Calculated properties

amorphous InGaZnO4, nearest metal to an H on metal at an O vacancy holding one H (charge -1; with two electrons trapped on metals) by HSE06 ΔSCF on r2SCAN geometries (remark: not checked against measurements; a learned potential made the glass; without the cell's charged background, about 0.2 eV higher per unit of positive charge; most sites may ionize in a larger cell; some sites include a lasting rearrangement of the glass; most sites are probably less stable than at charge +1) -> core-level In 3d binding-energy shift (relative to its element's mean in the defect-free film, lowest of 13 sites where that is In) -0.54 eV, core-level In 3d binding-energy shift (relative to its element's mean in the defect-free film, highest of 13 sites where that is In) 0.34 eV, core-level In 3d binding-energy shift (relative to its element's mean in the defect-free film, mean over the 5 sites where it's bonded to 4 O and 1 H) -0.15 eV, core-level In 3d binding-energy shift (relative to its element's mean in the defect-free film, mean over the 6 sites where it's bonded to 5 O and 1 H) -0.32 eV
4H-SiC (P63mc), W on Si's site, in its lowest form at each charge by DD-r2SCAN (remark: not checked against measurements) -> relaxation volume (charge +2, Fermi level at the valence band top) 5.5 Å³, relaxation volume (charge +2, Fermi level at the conduction band bottom) 6.4 Å³, slope of the formation energy with tensile biaxial strain in the (001) plane (charge +2, Fermi level at the valence band top) -256 meV/%, slope of the formation energy with tensile strain under uniaxial stress along [100] (charge +2, Fermi level at the valence band top) -102 meV/%
gas-phase electron-impact dissociative ionization Ge(SiH3) + e⁻ → Ge⁺ + SiH3 + 2e⁻ by CCSD(T)//ωB97X-D3(BJ) (remark: not checked against measurements) -> thermochemical threshold energy at 0 K 10.10 eV
surface reaction CH3Br_ads → CH3_ads + Br_ads on TiN(100), N/Ti termination by optB88-vdW//rev-vdW-DF2 (remark: not checked against measurements) -> reaction energy (each species adsorbed separately) -1.56 eV
α-quartz silica, N–Cu defect pair (N_{O}–Cu_{i}), charge +1, spin 1/2, about C1 symmetry by PBEsol on HSE06 geometries -> net spin on all the Cu atoms 0.49 electrons, net spin on all the N atoms 0.30 electrons, net spin on all the O atoms 0.19 electrons, net spin on all the Si atoms 0.01 electrons
lone cobalt adatom on a pseudomorphic Ag monolayer film on Ru(0001) by PBEsol (remark: the same calculation in r2SCAN+rVV10 missed its lab check on metal adatoms; the added element's arrangement is assumed) -> adsorption energy from the free atom (negative if bound) -2.850 eV
Al-substituted polar orthorhombic HfO2 with Al on 6.25% of cation sites and 1.56% of the O sites vacant to compensate it, (111) film at +2% biaxial strain, one quasi-random Hf30Al2O63 cell, single domain, axis 1 the long one and 3 along the polarization as counted from fluorite by r2SCAN+rVV10 -> clamped-ion piezoelectric constant e33 0.46 C/m², internal-strain part of the piezoelectric constant e33 -1.81 C/m², clamped-ion elastic constant C33 450 GPa
Zn(Me-amd)(C2H5) adsorbed on Ir(111), Me-amd: N,N'-dimethylacetamidinate by detailed balance with unit sticking on optB88-vdW//rev-vdW-DF2 (remark: the same calculation in rev-vdW-DF2 missed its lab check on binding energies) -> log10 of the desorption rate constant in s⁻¹ (200 °C) -10.0, log10 of the desorption rate constant in s⁻¹ (300 °C) -4.4, log10 of the desorption rate constant in s⁻¹ (400 °C) -0.6
single indium adatom on suspended monolayer HfSe2 (1T polytype) without defects by RPBE on r2SCAN+rVV10 geometries (remark: the same calculation in r2SCAN+rVV10 missed its lab check; may not be converged) -> energy relative to the free atom (at the transition state for passing through) 2.93 eV
amorphous In-Ga oxide (In:Ga = 2:1), Ga atom (neighbours O at 1.77, 1.83, 1.87 and 1.91 Å; nearest metal In at 2.65 Å; 2.71 Å from the defect) at an O vacancy (charge +2; the missing O was bonded to 2 In and 2 Ga; nearest metals Ga at 2.2 Å, In at 2.6 Å, In at 2.7 Å, Ga at 2.7 Å and Ga at 3.4 Å) by r²SCAN (remark: such values missed their lab check; a learned potential made the glass) -> quadrupole coupling C_Q of ⁷¹Ga -26.6 MHz, field-gradient asymmetry η 0.47
a free-standing (110) film of 8 cation layers cut from tetragonal (P42/nmc) ZrO2, indexed on a 3.6 × 3.6 × 5.2 Å cell, with 2 H2O taken up on each face per 26 Å² cell by one-shot HSE06 on r2SCAN+rVV10 orbitals and geometries (remark: not checked against measurements; sensitive to the arrangement of H; the k-mesh can miss a band edge) -> electron affinity (from the bulk band edge, mean of both faces) 1.01 eV
zinc-blende GaP (F-43m), Tc on Ga's site, net spin 0 μB at charge 0 and 1 μB at charge -1 by DD-r2SCAN -> transition level above valence band (0/-1) 1.73 eV, transition level below conduction band (0/-1) 0.63 eV
TiO2 (rutile phase, 8-f.u. supercell, 3 Ti replaced with Zr), one quasi-random cell, stress-free, space group Cm, the ideal rutile cell's axes a ≤ b, single domain at 0 K and fixed strain by LDA (remark: the same calculation in r2SCAN+rVV10 missed its lab check; the cell is polar, so this may be a frozen ferroelectric's response; undoped rutile TiO2 comes out much too soft) -> permittivity between fields of ±1 MV/cm (along c) 88.9, polarization induced by 1 MV/cm (along c) 7.78 μC/cm², energy density stored at 1 MV/cm (along c) 3.87 J/cm³
ionizing collision of an electron with a free InF(NH2) molecule producing In(NH2) + F⁺ + 2e by PBE0-D3(BJ)//ωB97X-D3(BJ) (remark: not checked against measurements) -> thermochemical threshold energy at 0 K 20.54 eV
SiI3OC(CH3)(CHC(CH3)(O)) adsorbed on Co/Si-terminated CoSi2(110) by r2SCAN+rVV10//rev-vdW-DF2 (remark: the same calculation in rev-vdW-DF2 missed its lab check on binding energies; a lower, chelated state may have been missed) -> harmonic free energy of adsorption at 10 Pa (200 °C) -0.96 eV, harmonic free energy of adsorption at 10 Pa (300 °C) -0.62 eV, harmonic free energy of adsorption at 10 Pa (400 °C) -0.28 eV
sulfur vacancy (V_S) close to the interface of single-layer MoS2 with h-BN, 1.5 Å into the monolayer MoS2 from interface 2, at a site bonded to 3 Mo, Fermi level at the VBM of monolayer MoS2, against orthorhombic S8 by HSE06+D3(BJ) (remark: one site in one model; includes a wider rearrangement of the stack; not converged with the cell's size; not checked against measurements) -> formation energy (charge +1) 3.45 eV, formation energy (charge 0) 3.52 eV
In-doped wurtzite Zn0.67Mg0.33O with In on 8.33% of cation sites and charge-compensating vacancies on 4.17% of cation sites, stress-free, one quasi-random Zn26Mg16In4O48 cell by HSE06 (remark: not checked against measurements) -> lattice constant a 3.329 Å, lattice constant c 5.034 Å
amorphous oxide with a metal composition of In:Ga:Zn = 1:1:4, In atom (neighbours O at 2.11, 2.14, 2.20 and 2.28 Å; H at 1.80 Å; nearest metal Zn at 3.19 Å; 1.76 Å from the defect) at an O vacancy holding one H (charge +1; as H on metal; the missing O was bonded to 1 In, 1 Ga and 1 Zn; nearest metals In at 1.8 Å, Zn at 2.5 Å, Ga at 2.6 Å, In at 3.2 Å and Zn at 3.4 Å) by r²SCAN (remark: not checked against measurements; a learned potential made the glass; without the cell's charged background, about 0.2 eV higher per unit of positive charge; with the core hole its sign may differ) -> initial-state In 1s binding-energy shift (relative to its element's mean in the defect-free film) 0.32 eV, initial-state In 1s binding-energy shift (relative to the same atom without the defect) 0.30 eV
Fe_4 cluster on the clean m-HfO2(-111) surface, unreacted with the surface by PBEsol (remark: the same calculation in r2SCAN+rVV10 missed its lab check) -> energy of the heaped or upright form less the flat-lying form 0.07 eV
gas-phase DI channel e⁻ + ReO2Cl3 → 2e⁻ + ReOCl3⁺ + O by PBE0-D3(BJ)//ωB97X-D3(BJ) (remark: not checked against measurements) -> thermochemical threshold energy at 0 K 13.20 eV
gas-phase reaction SiCl(CH3)3 + Si(NH2)(OSiH3)3 → Si(CH3)3(NH2) + SiCl(OSiH3)3, second reactant: a molecular model of an amino group on oxide; surface modeled: silicon oxynitride by PBE0-D3(BJ)//ωB97X-D3(BJ) (remark: not checked against measurements) -> reaction enthalpy at 298 K 28.1 kJ/mol
one gold atom on free-standing monolayer 1H-WSe2 with oxygen in place of one selenium of the upper face by HSE06+rVV10 on r2SCAN+rVV10 geometries (remark: the same calculation in r2SCAN+rVV10 missed its lab check) -> binding energy (at its deepest site, against the free atom, positive if bound) 0.77 eV, energy relative to the free atom (at the transition state for passing through) 3.11 eV, energy relative to an adatom on the pristine sheet (at its deepest site) 0.04 eV, energy relative to an adatom on the pristine sheet (at the transition state for passing through) 3.92 eV
N on O's site in amorphous Ga-Zn oxide (Ga:Zn = 5:1), at an O site originally bonded to Ga at 1.83 Å, Ga at 1.86 Å, Ga at 1.93 Å by r²SCAN (remark: a learned potential made the glass; not checked against measurements, and a related check on crystals missed; a single hole may be bound too weakly; one site in one model; includes a lasting rearrangement of the glass) -> effective correlation energy U 0.47 eV
Sc-substituted polar orthorhombic Hf0.5Zr0.5O2 with Sc on 6.25% of cation sites and 1.56% of the O sites vacant to compensate it, stress-free, one quasi-random Hf15Zr15Sc2O63 cell, lowest unconstrained path found for polarization reversal in 32 formula units by HSE06 on r2SCAN+rVV10 geometries (remark: not checked against measurements; its saddle is one of uniform reversal) -> switching barrier 43.0 meV per formula unit
bare NiAl(110), surface Al atom (bonded to 6 Ni and 4 Al, and to C of the adsorbate; level with the adsorbate-free surface's top heavy atom) beside reacted GaEt3 (split into C4H10Ga (on Al and Ni) and C2H5 (on Al and Ni)), coverage 1.08 per nm² by r2SCAN ΔSCF on r2SCAN+rVV10 geometries (remark: its lab check passed, but had no case like this; its calibration, in a metal, may not carry over; other products may be lower) -> core-level Al 2p3/2 binding energy (from the Fermi level, calibrated to one measured line) 72.47 eV
aqueous equilibrium [Hf(OH)2(H2O)6]²⁺ + NO3⁻ + H⁺ ⇌ [Hf(NO3)(OH)(H2O)5]²⁺ + 2 H2O, ligand, in any protonation state: nitrate by r2SCAN-D4/SMD//B3LYP-D4 with 12 explicit outer waters (remark: not checked against measurements, and ωB97M-V/SMD's mean absolute error on binding constants is 1.8 log units) -> log10 of the equilibrium constant at 25 °C 3.0
polar orthorhombic (Pca21) HfO2 with Ta on 12.5% of the cation sites and compensating vacancies on 3.12% of the cation sites, stress-free, one quasi-random Hf27Ta4O64 cell by HSE06 (remark: not checked against measurements) -> mean optical permittivity 4.50
amorphous SiBCN containing 8 atomic percent hydrogen (modeled as Si28B24N54C8H10), reaction B-C + HF → B-F + H-C of one molecule with one B-C bond, at one 1.64 Å bond picked for a low product, with the attacked B bonded to 1 N and 2 C, and the leaving C to 2 B and 2 Si at angles of 91°, 117° and 121° to the bond, before the molecule comes by r2SCAN+rVV10 (remark: the glass is a bond-switching model) -> Bader charge of the attacked B 1.93 e, Bader charge of the leaving C -2.56 e
clean MgO(100) slab, surface Mg atom (bonded to 5 O; 2.2 Å below the adsorbate-free surface's top heavy atom) beside intact adsorbed ZrCl4, coverage 0.71 per nm² by r2SCAN ΔSCF on r2SCAN+rVV10 geometries (remark: its lab check passed, but had no case like this; a bond of the surface opens) -> core-level Mg 2p3/2 binding-energy shift (relative to the substrate's own line) 0.48 eV, initial-state part of the Mg 2p3/2 shift (relative to the substrate's own line) 0.50 eV, final-state (screening) part of the Mg 2p3/2 shift (relative to the substrate's own line) -0.02 eV
CH3CH(CH3)OH adsorbed on Rh(111) precovered with 3.0 PF3 per nm², 1.01 nm² cell by optB88-vdW//rev-vdW-DF2 (remark: the same calculation in rev-vdW-DF2 missed its lab check on clean surfaces) -> adsorption energy (negative if bound) -1.14 eV, change in adsorption energy from the clean surface (positive if weaker) -0.24 eV
amorphous Ta2O5 with 4.7 OH per nm², reaction O-H* + Ru(C6H6)(chd) → O-Ru(chd)(C6H6·H)* (Ru(C6H6)(chd) = (benzene)(1,3-cyclohexadiene)ruthenium), 1.27 nm² cell, gas at 10 Pa by transition-state theory on HSE06-D3(BJ)//r2SCAN+rVV10 (remark: r2SCAN+rVV10 missed its lab check on sticking probabilities; a lower path may exist; one patch of a glass that a learned potential made; the slab has a lower form; with estimated vibrations) -> log10 of the rate constant of the reaction from the adsorbed state in s⁻¹ (250 °C) -2.4
aqueous deprotonation with ligand loss [Ag(C3H4N2)(H2O)2]⁺ → [Ag(C3H4N2)(OH)] + H2O + H⁺, ligand, in any protonation state: imidazole by PBE0-D3(BJ)/SMD//B3LYP-D4 with 12 explicit outer waters (remark: the same calculation in ωB97M-V/SMD missed its lab check; the method's mean absolute error on like measurements is 2.2 log units) -> pKa at 25 °C 8.9